Calculated properties

Formula  Space group  System  Method  Result
SnSi₂Ge₃  Cc  -  GGA-PBE  hole mass (harmonic mean over directions) 0.071 m_e
ordered Sn₀.₂₅Ge₀.₃₇₅Si₀.₃₇₅  P3m1  -  GGA-PBEsol  elastic constant C44 33.47 GPa; Poisson's ratio (Hill average) 0.258; Vickers hardness (empirical estimate) 5.697 GPa; longitudinal speed of sound in a polycrystal 5.021 km/s; transverse speed of sound in a polycrystal 2.869 km/s; elastic Debye temperature 327.1 K
ordered In₀.₂₅Ga₀.₇₅Se₀.₇₅S₀.₂₅  P3m1  ε_biax = +0.75% in the (0001) plane  PBE+D3(BJ)  mean electron effective mass 0.11 electron masses
ordered InGa₀.₅Al₀.₅O₃  R3  ε_biax = +1% in the (0001) plane  GGA-PBEsol  strain normal to the (0001) plane -0.788 %